Calculated properties

aqueous [VOCl(OH)$_{2}$(H$_{2}$O)]⁻ ion, trigonal bipyramidal, doublet by B3LYP-D4/C-PCM with no outer waters => V–Cl bond length 2.392 Å, V–O(oxo) bond distance 1.618 Å, d(V–OH) 1.893 Å, V–OH₂ distance 2.143 Å